{"compound": "tetragonal CoPdP", "space_group": "P4/nmm, tetragonal", "system": "(100) face, 3.6-Å-thick slab", "method": "r²SCAN", "mean nearest-neighbor separation [Å]": 2.226, "height difference between the highest and lowest nuclei in the film [Å]": 1.740, "shortest interatomic contact [Å]": 2.152}
{"compound": "trigonal RbScGeBr6", "space_group": "P312, trigonal", "method": "DD-RSH-CAM", "calculated largest energy gap near the Fermi level [eV]": 5.415, "calculated energy gap between occupied and unoccupied states [eV]": 5.415}